| compound | space group | case | method | remark | result |
|---|---|---|---|---|---|
| reaction TaBr5(g) + 9/2 SiH4(g) → TaSi2(s) + 5/2 SiBr2(g) + 9 H2(g) | - | - | rev-vdW-DF2 | this method missed its lab check, putting depositions too far uphill | electronic reaction energy 1.58 eV; reaction free energy with each gas at 1 bar (200 °C) -2.23 eV; reaction free energy with each gas at 1 bar (300 °C) -2.94 eV; reaction free energy with each gas at 1 bar (400 °C) -3.67 eV |
| aqueous conversion of [VO2(C3H2O4)(H2O)]⁻ (distorted trigonal bipyramidal, singlet, ligand bound by 2 carboxyl O) to [VO2(C3H2O4)(H2O)2]⁻ (octahedral, singlet, ligand bound by 2 carboxyl O) | - | balanced by liquid water; ligand, in any protonation state: malonate | r²SCAN-D4/SMD//B3LYP-D4 with no outer waters | not checked against measurements | standard Gibbs energy change at 25 °C 16.3 kJ/mol |
| amorphous InGaZnO4 of low density (5.53 g/cm³) | - | Zn atom (bonded to 4 O; to 5 O without the defect; 2.60 Å from the defect) at interstitial H (charge +1; as a hydroxyl; nearest metals In at 2.5 Å, Zn at 2.6 Å, In at 2.6 Å, Zn at 2.7 Å and Ga at 2.9 Å) | r²SCAN | not checked against measurements; a learned potential made the glass; includes a lasting rearrangement of the glass; without the cell's charged background, about 0.2 eV higher per unit of positive charge; with the core hole its sign may differ | initial-state Zn 1s binding-energy shift (relative to its element's mean in the defect-free film) 0.23 eV; initial-state Zn 1s binding-energy shift (relative to the same atom without the defect) 0.15 eV |
| β-Si3N4(0001) with 6.0 × 10¹⁴ cm⁻² OH and 6.0 × 10¹⁴ cm⁻² NH | - | reaction O-H* + Ru(EtCp)(dmpd) → O-Ru(EtCp)* + Hdmpd (Ru(EtCp)(dmpd) = (2,4-dimethylpentadienyl)(ethylcyclopentadienyl)ruthenium), 1.50 nm² periodic slab, gas held at 10 Pa | transition-state theory on optB88-vdW//r²SCAN+rVV10 | r2SCAN+rVV10 missed its lab check on sticking probabilities; the slab has a lower form | Arrhenius activation energy of the reaction from the adsorbed state (250 °C) 0.96 eV; log10 of the rate constant of the reaction from the adsorbed state in s⁻¹ (250 °C) 3.3; log10 of the reverse rate constant in s⁻¹ (250 °C) 9.4; log10 of the reaction probability per collision (250 °C) -7.5 |
| methylated silica glass (SiCOH) with three Si atoms for every two methyl groups (simulation cell Si27C18O45H54) | - | reaction Si-O + HF → Si-F + H-O of one molecule with one Si-O bond, reaction at the bond whose TS lies lowest of those examined | r²SCAN+rVV10 | barely checked against measurements; the glass is a bond-switching model; probably about 0.2 eV too low, to judge by coupled cluster on molecules | activation barrier (from the molecule's lowest state beside the bond) 1.00 eV |
| the reaction SiH4* → SiH3* + H* on Si-terminated C54-TiSi2(111) precovered with 10.3 Cl per nm² | - | 1.36 nm² cell | harmonic transition-state theory on RPBE//rev-vdW-DF2 | the surface itself rearranges; the layer rearranges into a lower form than its reference; the layer has a lower arrangement that the search missed; counts from the reactant's rearranged layer; the top may be too high, as its layer is in a higher form than the reactant's; may include a further rebuilding of the surface; the reactant is unbound in this method, so this means little | log10 of the forward rate constant in s⁻¹ (200 °C) -9.9; log10 of the forward rate constant in s⁻¹ (300 °C) -6.4; log10 of the forward rate constant in s⁻¹ (400 °C) -3.9 |
| B2 AlRh | Pm-3m | - | RPBE + Boltzmann transport | the same calculation in r2SCAN missed its lab check | phonon-limited resistivity at 295 K 4.89 μΩ cm; phonon-limited resistivity at 373 K 6.40 μΩ cm; phonon-limited resistivity at 673 K 12.0 μΩ cm |
| Cu on the Si site at the (114)[1-10] symmetric tilt grain boundary in C11b WSi2 | - | 1 solute atom per 0.82 nm² | PBEsol | not checked against measurements | Rice-Wang change in the work of separation per solute atom (negative if embrittling) (solute at its most stable site on either fracture surface) 0.77 eV |
| the reaction IrCl(CO)* → IrCl* + CO* on Ir(111) | - | - | harmonic transition-state theory on optB88-vdW//rev-vdW-DF2 | the same calculation in rev-vdW-DF2 missed its lab check on barriers | log10 of the forward rate constant in s⁻¹ (200 °C) 9.4; log10 of the forward rate constant in s⁻¹ (300 °C) 10.1; log10 of the forward rate constant in s⁻¹ (400 °C) 10.6; log10 of the backward rate constant in s⁻¹ (300 °C, per site at unit coverages) 6.8 |
| interstitial Fe in amorphous SiO2 | - | in the +3 charge state, mean over the most stable site of each cell | r²SCAN | a learned potential made the glass | Bader charge of Fe 1.85 e; net spin moment 5 μB |
| amorphous TiO2 with 4.1 OH/nm² | - | reaction HfCp2Cl2 → Hf(C5H5)2Cl* + Cl* (HfCp2Cl2 = dichlorobis(cyclopentadienyl)hafnium), 1.46 nm² periodic slab model | optB88-vdW//r²SCAN+rVV10 | r2SCAN+rVV10 missed its lab check on barriers; one patch of a glass that a learned potential made | activation barrier (from the adsorbed state) 0.11 eV; transition-state energy (relative to the separated reactants) -1.38 eV |
| gas-phase dissociative ionization e⁻ + IrCp(chd) → Ir(chd) + Cp⁺ + 2 e⁻ | - | chd: 1,3-cyclohexadiene | PBE0-D3(BJ)//ωB97X-D3(BJ) | not checked against measurements | thermochemical threshold energy at 0 K 13.70 eV |
| the reaction Ta(N(CH3)2)4N* → Ta(N(CH3)2)4* + N* on N-terminated ε-TaN(10-11) | - | - | optB88-vdW//rev-vdW-DF2 | this method puts whole depositions too far uphill | reaction energy (each species adsorbed separately) 0.41 eV |
| 4H-CSi | P63mc | Sr-on-Si substitution (Sr_Si), 4H, Si(k) site, q = -2, defect concentration 1×10²⁰ cm⁻³, free-carrier scattering neglected | r²SCAN + T-matrix and Boltzmann transport | this method missed its lab check on dopants that give free carriers; the defect's scattering is probably a little low; may not be converged in the phonon mesh | lattice thermal conductivity at 300 K (perpendicular to c) 150 W/(m K); lattice thermal conductivity at 300 K (along c) 129 W/(m K) |
| aqueous cleavage of the Si-F bond of Si(OSiH3)(OH)2-F (a cluster model of fluorinated SiO2) by water | - | associative mechanism in pure water, 3 extra explicit H2O, alternative to the lowest-energy path found | DLPNO-CCSD(T)/CBS//B3LYP-D4 plus ωB97M-V/SMD solvation | this method missed its lab check | Gibbs energy barrier at 25 °C (largest rise from the reactants or any minimum reached first) 86.5 kJ/mol |
| SiO2 glass | - | one HCl molecule, single-cell bottleneck in a ring containing 8 silicon and 8 oxygen atoms, center-to-nearest-atom distance 2.03 Å in the pristine glass, closest approach 1.91 Å between H and O | transition-state theory on r²SCAN+rVV10 | not checked against measurements; a learned potential made the glass; uncertain by an order of magnitude or more; a real film may be far more permeable | log10 of the permeability in mol/(m s Pa) (that cell's, dilute gas, 200 °C) -28.8; log10 of the permeability in mol/(m s Pa) (that cell's, dilute gas, 400 °C) -24.8; log10 of the permeability in mol/(m s Pa) (that cell's, dilute gas, 900 °C) -20.6 |
| Ru(0001) at a terrace loading of 4.0 Cl/nm² | - | etch step *RuOCl2 + *Cl → RuOCl3(g) (the Ru is an adatom, and takes Cl from the terrace), in-plane supercell area: 1.01 nm2 | RPBE//r²SCAN+rVV10 | not checked against measurements; the open-shell product is less sure | reaction energy (to the separated products) 3.35 eV; desorption energy of the gaseous product 2.69 eV; desorption energy of the gaseous product (from its lowest adsorbed form found) 3.25 eV |
| wurtzite-type GaN with yttrium substituted on 8.33% of the cation sites | - | (0001) film, ε_xx = ε_yy = -3%, single SQS cell (Ga44Y4N48) | r²SCAN | not checked against measurements | lattice constant a 3.142 Å; lattice constant c 5.324 Å |
| amorphous oxide with a metal composition of In:Ga:Zn = 2:1:3 | - | O atom (bonded to 1 In, 1 Ga and 1 Zn; 3.05 Å from the defect) at an O vacancy (charge 0; the missing O was bonded to 1 In, 2 Ga and 1 Zn; nearest metals Ga at 1.5 Å, In at 1.9 Å, Zn at 2.0 Å, Ga at 2.4 Å and In at 3.2 Å) | LAK on r²SCAN geometries | such values missed their lab check; a learned potential made the glass; the sign means little, as η is near 1 | quadrupole coupling C_Q of ¹⁷O -4.34 MHz |
| *Al(CH3)3Cl → *Al(CH3)3 + *Cl over Rh(211) | - | - | harmonic transition-state theory on optB88-vdW//rev-vdW-DF2 | the same calculation in rev-vdW-DF2 missed its lab check on barriers; a pose with a barely broken bond is lower; the saddle is mainly another motion than the bond's breaking; further bonds break past the saddle | log10 of the forward rate constant in s⁻¹ (200 °C) 11.1; log10 of the forward rate constant in s⁻¹ (300 °C) 11.4; log10 of the forward rate constant in s⁻¹ (400 °C) 11.6 |
| interstitial oxygen in amorphous indium zinc oxide (In:Zn = 2:1) | - | mean across sites | r²SCAN | a learned potential made the glass; not checked against measurements, and a related check on crystals missed | transition level above valence band (0/-2) 0.44 eV |
| W_Ta in a-Ta50Si20N30 | - | mean value over the sites sampled | r²SCAN | not checked against measurements; a learned potential made the glass; the electronic state varies in some hops; sites were chosen for an easy hop of the host's atom | barrier to hop into a neighbouring Ta vacancy 1.93 eV; activation energy of the vacancy hop relative to Ta's own (barrier difference less binding) 0.02 eV |
| gas-phase reaction HCl + Si(NH2)(OSiH3)3 → NH3 + SiCl(OSiH3)3 | - | second reactant: a molecular model of an amino group on oxide; surface modeled: silicon oxynitride | PBE0-D3(BJ)//ωB97X-D3(BJ) | not checked against measurements | activation enthalpy at 298 K (from separated reactants, singlet path) -3.3 kJ/mol |
| heavily doped Si (Fd-3m) with N substituting for 1.56% of the host atoms (7.7×10²⁰ cm⁻³) | - | neutral dopant in a 3m configuration, repeated periodically, cell clamped at the dopant-free r2SCAN lattice, SO coupling ignored | r²SCAN | not checked against measurements; another form is close in energy, and other methods may prefer it | share of the conduction band edge on N 4.4 %; spin splitting of the conduction band edge (minority minus majority) -0.150 eV |
| hydroxylated α-Al2O3 (0001) facet with bridge-bonded OH at a surface concentration of 15.3/nm² | - | Hf atom (in C6H17HfN2O; bonded to O and 2 N, and to 3 O of the surface) of the adsorbed product of the step O-Hf(NEtMe)3* + H2O → O-Hf(NEtMe)2(OH)* + HNEtMe (earlier: Hf(NEtMe)4 binds at O-H and loses NEtMe as HNEtMe), 0.73 nm⁻² coverage | HSE06 ΔSCF on r²SCAN+rVV10 geometries | its lab check passed, but had no case like this; its calibration, in a metal, may not carry over; the product may have lower forms; less sure for a transition metal in a compound | core-level Hf 4f7/2 binding energy (from the vacuum level of the adsorbate-free surface, calibrated to one measured line) 19.49 eV |
| Ru(CH3C(O)CC(CH3)O)(acac)2 adsorbed on Ru/Si-terminated CsCl-type RuSi(110) | - | acac: acetylacetonate | rev-vdW-DF2 | - | longest C-O bond length within the adsorbate 1.36 Å |
| monoclinic HfO2 | P21/c | Nb on Hf's site, charge -1, spin 1, about C1 symmetry, nucleus: O with 3 Hf at 2.13 to 2.21 Å and 1 Nb at 2.22 Å, 2.22 Å from the atom with the most spin | HSE06 | - | isotropic ¹⁷O hyperfine coupling a 1.50 MHz; axial ¹⁷O hyperfine coupling b (A∥ = a + 2b) -1.64 MHz; quadrupole coupling eQVzz/h of ¹⁷O -0.78 MHz; field-gradient asymmetry η 0.13; net spin on the atom (in its Voronoi cell) 0.062 electrons; net p spin on the atom (in its PAW sphere) 0.011 electrons |
| bare Cu(111) | - | reaction Ru(tmm)(CO)3 → Ru(tmm)(CO)2* + CO* (Ru(tmm)(CO)3 = tricarbonyl(trimethylenemethane)ruthenium) at a full inhibitor layer of CF3COOH (bound by CF3COOH → C2O2F3* + ½ H2; 6.1 per nm²), less one molecule per cell,, 1.48 nm² cell | r²SCAN+rVV10 | a surface atom is drawn up, over an unknown barrier; an unconfirmed saddle; the inhibitors move aside, over an unknown barrier | Bader charge of the reacting Cu atom at the transition state 0.79 e; Bader charge of the reacting Ru atom at the transition state 0.77 e; Bader charge of the reacting C atom at the transition state 1.00 e |
| ring-opening of surface-bound cyclo[CCCHCHCCCHCH] into CHCHCCCHCHCC* on the aluminum/iridium-terminated (110) facet of IrAl | - | - | rev-vdW-DF2 | this method missed its lab check | activation barrier from the adsorbed reactant 1.91 eV |
| CH3CH2CH3 adsorbed on Ni-terminated δ-Ni2Si(100) (axes b < a < c) | - | - | detailed balance with unit sticking on rev-vdW-DF2 | this method missed its lab check on binding energies | log10 of the desorption rate constant in s⁻¹ (200 °C) 10.4; log10 of the desorption rate constant in s⁻¹ (300 °C) 11.3; log10 of the desorption rate constant in s⁻¹ (400 °C) 11.9 |
| the aqueous equilibrium [Sn(H2O)5]²⁺ + CH2N5⁻ ⇌ [Sn(CH3N5)(OH)(H2O)2]⁺ + 2 H2O | - | ligand, in any protonation state: 5-aminotetrazolate | DLPNO-CCSD(T)/CBS//B3LYP-D4 plus ωB97M-V/SMD solvation with no outer waters | the same calculation in ωB97M-V/SMD missed its lab check; the method's mean absolute error on like measurements is 9.5 log units | log10 of the binding constant at 25 °C 11.4 |
| Nb single atom on pristine 1T-phase PtSe2 monolayer, free-standing | - | - | rev-vdW-DF2 on r²SCAN+rVV10 geometries | not checked against measurements; may not be converged | barrier to pass through the sheet from where it lands 0.92 eV |